DFT results

When GaAs (F-43m) with Mn on 3.12% of the Ga sites (6.9×10²⁰ cm⁻³) (periodic array of neutral dopants, at the undoped r2SCAN lattice, site symmetry -43m) is calculated with r²SCAN (remark: not checked against measurements), the average distance from Mn to its nearest neighbors is 2.470 angstrom, the displacement of the Mn atom from its ideal lattice site is 0.00 angstrom, the magnetic moment per impurity atom is 4.03 μ_B, the average bond length of the replaced host atom before doping is 2.454 angstrom and the calculated lattice-strain contribution to the doping-induced band gap change is -0.012 eV.